First-principles data

| Formula | Space group | Functional | Average electron effective mass [mₑ] |
|---|---|---|---|
| NaLiTl2Cl8 | I-4 | r2SCAN+rVV10 | 0.55 |